{"formula": "baddeleyite (ZrO2)", "case": "zirconium-site magnesium next to oxygen-site carbon, charge +1, spin 1/2, on the O site with 3 Zr at a mean 2.09 Å, about C1 symmetry, nucleus: Zr with 7 O at 2.10 to 2.20 Å, 3.36 Å from the atom with the most spin", "xc": "DD-PBE0 on HSE06 geometries", "remark": "this charge is never the stable one; the isotropic part is numerically unsure by about 3 MHz; the isotropic part lacks core polarization", "isotropic hyperfine parameter a for zirconium-91 [MHz]": -9.22}